Simulation summary

VP2O7 (P21), element: Li; the filling of voids (a learned potential's choice of filling); inserted Li per f.u.: 1